DFT results

β-Si$_{3}$N$_{4}$(0001) substrate with reactive-site densities of 6.0 NH$_{2}$/nm² and 6.0 NH/nm², reaction N-H* + HfI4 → N-HfI3* + HI (first ligand exchange), 1.50 nm² cell by r2SCAN+rVV10 (remark: this method missed its lab check on barriers; a lower path may exist) → activation barrier (from the adsorbed state) 0.50 eV